DFT results

* CdZnHg2STe3 (Amm2), -0.8% biaxial strain in the (001) plane: B3PW91 theoretical direct band gap 1.008 eV
* Cd1 Hg3 Te5 Zn1 (Imm2), at a pressure of 2 GPa: Stillinger-Weber (force field) atomic volume 31 Å³ per atom